Calculated properties

Compound & Space group & Case & Method & Volume [Å³ per atom] \\
\hline
Ge5SnSiC5 & Pm & uniaxial strain ε = +0.5% along [010] & MACE-MPA-0 (machine-learned potential) & 14.6 \\